Computed values

Pb2CdHgSe4 (I-42m); PET-OMAD-S (machine-learned potential); ΔHf -0.30 eV per atom